[HSE06] diamond-cubic Ge in Fd-3m, interstitial Zn, net spin 0 μB at charge +2 and 1 μB at charge +1: transition level above valence band (+2/+1) = 0.08 eV, transition level below conduction band (+2/+1) = 0.71 eV
[transition-state theory on r²SCAN+rVV10] a-HfO2 (6.7 OH/nm²), reaction [C5H7O2]* + HfCp2Me2 → Me* + [C5H7O2]Hf(C5H5)2Me* (HfCp2Me2 = bis(cyclopentadienyl)dimethylhafnium) at a full inhibitor layer of acetylacetone (enol) (bound by Hacac + OH* → C5H7O2* + H2O; 3.3 per nm²), 1.19 nm² cell, gas at 10 Pa (remark: not checked against measurements; a higher saddle may lie on the way; a product has no bond to the surface, and might desorb; an unconfirmed saddle; one patch of a glass that a learned potential made; with estimated vibrations): log10 of the reverse rate constant in s⁻¹ (250 °C) = 0.2
[ωB97M-V//ωB97X-D3(BJ)] gas-phase dissociation BMeF2 → BMeF + F (remark: not checked against measurements): bond dissociation energy at 0 K = 7.44 eV
[LAK + a wind-force scattering model] Ru2Si in Pnma, exchange of a host Ru atom with a neighboring Ru vacancy, 2.75 Å jump with fractional vector -0.35, 0, 0.28, from the 4c Ru site whose nearest neighbor is Si at 2.45 Å to the 4c Ru site whose nearest neighbor is Si at 2.44 Å (remark: the same calculation in r2SCAN missed its lab check; may depend on the cell's size; its sign is often wrong in transition metals): electron-wind coefficient K, the wind's effective charge times the resistivity (negative if pushed along the electron flow) (current along the jump) = -110 μΩ cm
[r²SCAN-D4//ωB97X-D3(BJ)] the gas-phase dissociative electron attachment e⁻ + PbF2 → PbF + F⁻ (remark: not checked against measurements): thermochemical threshold energy at 0 K = 1.20 eV
[r²SCAN-D4//PBE0-D3(BJ)] gas-phase reaction ScCp2I → ScCp2 + I (remark: not checked against measurements): bond dissociation enthalpy at 298 K = 349.9 kJ/mol
[LAK on r²SCAN geometries] amorphous InGaO_x (In/Ga = 1/1), Ga atom (bonded to 5 O; 3.74 Å from the defect) at interstitial H (charge -1; as H on metal; nearest metals Ga at 1.6 Å, Ga at 2.0 Å, Ga at 2.8 Å, In at 3.2 Å and In at 3.2 Å) (remark: such values missed their lab check; a learned potential made the glass; usually not the lowest form at this charge): quadrupole coupling C_Q of ⁷¹Ga = 19.1 MHz
[transition-state theory on r²SCAN+rVV10] clean (0001) facet of Ru, reaction Ru(PhEt)(Et-chd) → Ru(PhEt)* + Et-chd* (Ru(PhEt)(Et-chd) = (1-ethyl-1,4-cyclohexadiene)(ethylbenzene)ruthenium), 1.01 nm² cell, gas at 10 Pa (remark: this method missed its lab check on sticking probabilities; a higher saddle may lie on the way): log10 of the reverse rate constant in s⁻¹ (250 °C) = -12.3, log10 of the reaction probability per collision (250 °C) = 0.0
[r²SCAN ΔSCF on r²SCAN+rVV10 geometries] low-cristobalite SiO2 (101) facet terminated by single silanols at 4.9/nm², C atom (in a molecule with no bond to the surface; bonded to 2 H and 2 C) of intact adsorbed (2,4-dimethylpentadienyl)(ethylcyclopentadienyl)ruthenium, coverage 0.61 per nm² (remark: its lab check passed, but had no case like this): core-level C 1s binding energy (from the vacuum level of the adsorbate-free surface, calibrated to one measured line) = 290.55 eV
[RPBE] Ni on the Si site at the (011) twin boundary in C54 TiSi2, one solute atom per 1.13 nm², with a the shortest axis and c the longest (remark: not checked against measurements; the fracture surfaces are metastable): Rice-Wang change in the work of separation per solute atom (negative if embrittling) (solute at its most stable site on either fracture surface) = -0.61 eV
[r²SCAN + Boltzmann transport] Al-terminated θ-CuAl2(100) under a thin melt-quenched TiN layer, layer of 43 atoms per nm², mean of 2 samples, cut with its top layer 1.09 Å above the next (Al) layer, 115 Å² surface cell (remark: this method missed its lab check on pure metals; a learned potential made the layer; the bare face reconstructs in this cell; so thin a layer can crystallize, which makes the result depend on the cell): diffuseness 1 - p of electron scattering (share of drift momentum lost, 0 if specular) = 0.833, added resistivity times thickness per surface of a thick film (averaged over current directions) = 12.16 μΩ cm nm, added resistivity times thickness per surface of a thick film (current along [001]) = 10.67 μΩ cm nm, added resistivity times thickness per surface of a thick film (current along [010]) = 13.65 μΩ cm nm
[harmonic transition-state theory on optB88-vdW//rev-vdW-DF2] C2H2* → 2 CH* on I-precovered Rh(111) (4.0 I/nm²), 1.01 nm² cell (remark: the same calculation in rev-vdW-DF2 missed its lab check on clean surfaces' barriers; any barrier to entering the layer is left out; only an estimate, as no saddle converged): log10 of the reaction probability per collision from the gas (300 °C, if the layer doesn't block it) = 0.0
[PBEsol] (Al + Ta)-doped rutile TiO2 (8-f.u. cell, Ti sites substituted with 1 Al and 1 Ta), lowest arrangement found, (101) film clamped to the lattice of IrO2, space group P1, the ideal rutile cell's axes (remark: the same calculation in r2SCAN+rVV10 missed its lab check; for one orientation of the dopants; r2SCAN+rVV10 missed a lab check of how strain shifts anatase's soft mode; undoped rutile TiO2 comes out much too soft): soft-mode frequency along a = 71 cm-1, soft-mode frequency along b = 71 cm-1, soft-mode frequency along c = 111 cm-1, soft-mode share of the ionic permittivity along a = 0.17, soft-mode share of the ionic permittivity along b = 0.12, soft-mode share of the ionic permittivity along c = 0.13
[RPBE//rev-vdW-DF2] SiI2OCH(CH2N(CH3)2)(CH3)* → dmap* + SiI2* on Ni-terminated δ-Ni2Si(100) (b < a < c), dmap: 1-dimethylamino-2-propoxide (remark: not checked against measurements; a bond is so stretched that an adsorbate may be little more than its pieces): reaction energy (each species adsorbed separately) = 0.36 eV
[HSE06] bixbyite In2O3 in Ia-3, Ge migration by the interstitial mechanism, path: the lowest for long-range travel, charge +2 (remark: not checked against measurements): migration barrier = 0.93 eV
[LAK] La2TeI2 in R-3m, r2SCAN structure (remark: without dispersion, so weakly bound layers or chains may lie too far apart): ballistic conductance per area (across the (0001) plane) = 0.0130 ×10¹⁵ S/m², ballistic conductance per area (across the (10-10) plane) = 0.259 ×10¹⁵ S/m², ballistic conductance per area (across the (11-20) plane) = 0.256 ×10¹⁵ S/m², ballistic conductance per area (across the (10-11) plane) = 0.257 ×10¹⁵ S/m²
[LAK on r²SCAN geometries] amorphous GaZnO_x (Ga/Zn = 1/2), O atom (neighbours Ga at 1.86 Å (which has 4 O), Ga at 1.91 Å (4 O), Zn at 2.05 Å (4 O), Zn at 2.05 Å (4 O); 3.43 Å from the defect) at an O vacancy (charge +2; the missing O was bonded to 1 Ga and 2 Zn; nearest metals Zn at 2.5 Å, Zn at 2.5 Å, Ga at 2.9 Å, Ga at 3.1 Å and Ga at 3.4 Å) (remark: such values missed their lab check; a learned potential made the glass; includes a lasting rearrangement of the glass): quadrupole coupling C_Q of ¹⁷O = -2.44 MHz, field-gradient asymmetry η = 0.44
[transition-state theory on rev-vdW-DF2//r²SCAN+rVV10] Si(100)-(2×1), with one H on each dimer atom, reaction Si-H* + HfCl4 → Si-HfCl3* + HCl (ligand exchange on a hydrogen-ended surface), 1.18 nm² cell (remark: not checked against measurements; the products lie above the transition state): log10 of the rate constant of crossing the barrier in s⁻¹ (from the adsorbed state, 300 °C) = -0.8, log10 of the rate constant of crossing the barrier in s⁻¹ (from the adsorbed state, 400 °C) = 1.3
[HSE06] zincite (zinc monoxide), K dopant on a Zn site, most favourable atomic arrangement for each defect charge (remark: not checked against measurements): change in formation energy at a hydrostatic volume change of -1.5% (charge -1, Fermi level at the valence band top) = 167 meV, change in formation energy at a hydrostatic volume change of +1.5% (charge -1, Fermi level at the valence band top) = -166 meV, change in formation energy at -2% biaxial strain in the (001) plane (charge -1, Fermi level at the valence band top) = 215 meV, change in formation energy at +2% biaxial strain in the (001) plane (charge -1, Fermi level at the valence band top) = -261 meV, change in formation energy at -1% strain under uniaxial stress along [100] in the most favourable orientation (charge -1, Fermi level at the valence band top) = 15 meV, change in formation energy at +1% strain under uniaxial stress along [100] in the most favourable orientation (charge -1, Fermi level at the valence band top) = -52 meV
[binary-encounter-Bethe (BEB) theory on Hartree-Fock orbitals with an ωB97M-V threshold] gaseous WCl3Br2, name: dibromotrichlorotungsten (remark: not checked against measurements; its ionization threshold is unsure; Hartree-Fock's electronic state may differ from DFT's): electron-impact ionization rate coefficient (Maxwellian electrons, kT = 2 eV) = 3.9e-16 m³/s, electron-impact ionization rate coefficient (Maxwellian electrons, kT = 3 eV) = 3.6e-15 m³/s, electron-impact ionization rate coefficient (Maxwellian electrons, kT = 5 eV) = 2.6e-14 m³/s, electron-impact ionization rate coefficient (Maxwellian electrons, kT = 10 eV) = 1.4e-13 m³/s
[DD-RSH-CAM] HfZrO4 in P-1, Ge on Hf's site, an ordered alloy (remark: the carriers may be the host's own; a charge may not be stable): transition level above valence band (+2/0) = 1.68 eV, transition level below conduction band (+2/0) = 4.84 eV
[rev-vdW-DF2] splitting of chemisorbed NH3 into adsorbed NH2 and a hydrogen adatom on Si-terminated MoSi2(112) with the tetragonal structure (remark: not checked against measurements): reaction energy (each species adsorbed separately) = -0.58 eV
[r2SCAN] α-aluminum(III) oxide, S_i migration, path: the lowest for long-range travel, charge -2 (remark: not checked against measurements): migration barrier = 2.41 eV
[r²SCAN-D4//PBE0-D3(BJ)] the gas-phase reaction ZnH → Zn + H: bond dissociation enthalpy at 298 K = 110.6 kJ/mol
[RPBE//rev-vdW-DF2] elementary step TiBr4* + H* ⟶ TiBr3* + HBr* on Al-terminated γ-phase TiAl(110) (remark: only an estimate, as no saddle converged): activation barrier from the separately adsorbed reactants = 1.78 eV
[r²SCAN-D4//ωB97X-D3(BJ)] gas-phase dissociation TiCl4(PMe3) → TiCl3(PMe3) + Cl (remark: not checked against measurements): bond dissociation energy at 0 K = 3.58 eV
[B3LYP-D4/C-PCM] second transition state for Si–Ge bond breaking in SiGe etching by liquid water (cluster model SiH2(GeH3)-GeH3), 3 further explicit waters, in pure water, associative path; at this point: Si-Ge breaks: Si-Ge distance (bond to the leaving group) = 2.982 Å, magnitude of the imaginary frequency = 84 cm-1
[r²SCAN+rVV10] clean (0001) facet of Co, MoO2Cl2 adsorbed on a full inhibitor layer of 3-hexyne (bound by hexyne → C6H9* + ½ H2; 3.4 per nm²), 1.47 nm² cell: shortest distance from the molecule's O to the surface's Co = 1.97 Å, shortest distance from the molecule's Mo to the surface's Co = 2.40 Å, height of the precursor's Mo above the undisturbed layer's top heavy atom = -2.2 Å, net Bader charge of the adsorbed molecule = -1.31 e
[scalar-relativistic ωB97M-V] lithium–palladium neutral-atom pair in isolation, lowest electronic state found, relative to the separate atoms (remark: not checked against measurements): interaction energy (0.8 Å apart) = 62.67 eV, interaction energy (0.9 Å apart) = 38.27 eV, interaction energy (1 Å apart) = 23.33 eV, interaction energy (1.1 Å apart) = 14.22 eV, interaction energy (1.2 Å apart) = 8.658 eV, interaction energy (1.3 Å apart) = 5.197 eV
[r2SCAN] amorphous InGaZnO4 cooled from the melt at 270 K/ps, Zn atom (bonded to 4 O at 1.92 to 2.02 Å) (the higher in coupling of 2 such), defect-free, quenched sample 1 (remark: such values missed their lab check; a learned potential made the glass): quadrupole coupling C_Q of ⁶⁷Zn = 21.4 MHz, field-gradient asymmetry η = 0.42
[r²SCAN+rVV10] a-Si3N4 (4.3 F nm⁻², 4.3 NH nm⁻²), etch step (*N)3SiF + HCl(g) → (*N)2SiClF + *NH (HCl breaking the Si-N back bond), at the Si that starts bonded to F at 1.58, N at 1.73, N at 1.77 and N at 1.80 Å, whose 1.77 Å bond breaks, 1.16 nm² cell (remark: its edge-sharing tetrahedra may be unusually reactive; one patch of a glass that a learned potential made; one site of one small amorphous model; the surface is metastable, as it has a lower form): zero-point correction to the reaction energy (from the separated reactants to the product) = 0.15 eV
[transition-state theory on RPBE with r²SCAN+rVV10's prefactor] a single Ag adatom on one layer of pseudomorphic Ag on Mo(110) (remark: not checked against measurements; the clean slab's structure differs between functionals; the added element's arrangement is assumed; only a scale, as the barrier is under 3 kT): rate per path of hopping in the easiest direction (400 °C) = 1.1e+11 s⁻¹